formula & symmetry & system & functional & remark & result \\
\hline
AlW & - & (001) film, about 11 Å thick & HSE06 hybrid DFT & - & N(E) within ~0.2 eV of E$_{F}$ 0.416 states/eV per atom \\
GeS$_{2}$ (germanium disulfide) & Fdd2 & Mg$_{Ge}$ center (site 1 of 2), 1 in 12 & DFT-LDA & doubtful: it includes the strain energy of another functional's geometry & energy of substitution 0.70 eV \\
CuTa$_{2}$O$_{6}$ (copper(II) tantalate) & P-1 & - & rMS-RPBEl & not the ground state; doubtful: it includes the strain energy of another functional's geometry & formation enthalpy -2.09 eV atom⁻¹ \\
YPt4Ge & Pmma & (001) surface, 6.8 Å film & r2SCAN meta-GGA & - & calculated band gap 0.00 eV \\
CoNbP & P-62m & (10-10)-oriented surface, 10.4 Å film & HISS & - & N(E) within ~0.2 eV of E$_{F}$ 0.496 states/eV per atom \\
Ag$_{2}$SrTe$_{2}$ & P-3m1 & (10-11)-oriented surface, 7.1 Å film & HSE06 hybrid DFT & - & calculated band gap 2.12 eV \\
Cd5HgSe5Te & Cm & - & r2SCAN meta-GGA & - & a-axis length 16.24 angstrom; b-axis length 4.399 angstrom; unit cell dimension c 10.46 angstrom \\
Bi$_{5}$Se$_{8}$ & F-43m & (001)-oriented surface, 6.0 Å film & HSE06 hybrid DFT & doubtful: it includes the strain energy of another functional's geometry & surface energy per unit area 0.12 J/m² \\
ZnNiRhHf & I-4m2 & - & BLYP & - & N(E) within ~0.4 eV of E$_{F}$ 0.409 states/eV per atom \\
PtGa$_{2}$In$_{6}$O$_{8}$ & Fm-3m & Pb$_{Ga}$ center, 1 in 4 & DFT-LDA & doubtful: the moment doesn't fit the electron count, so bands are partly filled on this k-mesh & total spin magnetic moment of the cell 0.801 μB; largest local magnetic moment (spin contribution) 0.039 μB \\
Zn$_{3}$Pd$_{2}$Sc$_{3}$ & P-62m & (10-10)-oriented surface, 6.0 Å film & DFT (PBEsol) & doubtful & N(E) within ~0.2 eV of E$_{F}$ 0.939 states/eV per atom \\
SnPbTe$_{2}$ & R3m & neutral Te$_{Sn}$ center, 28-atom cell & HSE06 hybrid DFT & - & calculated largest gap near E$_{F}$ 0.675 eV; calculated energy gap between occupied and unoccupied states 0.675 eV \\
VAg$_{2}$KO$_{4}$ & I-42m & - & r2SCAN meta-GGA & - & harmonic mean of the directional hole effective masses 1.087 m_e \\
TaZrC$_{2}$ & R-3m & neutral B$_{i}$ center, 32-atom cell & r2SCAN meta-GGA & - & maximum host-atom displacement 0.437 angstrom \\
AuCo$_{2}$Hf$_{2}$ & P4/mbm & (100)-oriented surface, 10.4 Å film & DFT (PBEsol) & - & E$_{vac}$ − E$_{F}$ 3.89 eV \\
ScSe$_{2}$ & - & neutral V$_{Se}$ center (4-fold site) in a sheet, 36-atom cell & DFT (PBEsol) & - & valence band maximum below the vacuum level 5.87 eV \\